{"formula": "Ge_Ga with added H near the a-Al2O3/a-InGa3Zn2O8 interface", "case": "within non-crystalline InGa3Zn2O8, 2.1 Å from interface no. 1", "xc": "r2SCAN", "remark": "one site in one model; includes a wider rearrangement of the stack; not checked against measurements", "binding energy (positive if bound) relative to interstitial H 5.5 Å into the amorphous InGa3Zn2O8, Fermi level at the VBM of amorphous InGa3Zn2O8 [eV]": -0.29, "E_B, positive when bound, relative to interstitial H 5.5 Å deep in amorphous InGa3Zn2O8, E_F at the centre of the amorphous InGa3Zn2O8 gap [eV]": -0.29, "H binding energy relative to interstitial H 5.5 Å into a-InGa3Zn2O8, positive if bound, E_F at the CBM of a-InGa3Zn2O8 [eV]": -0.29}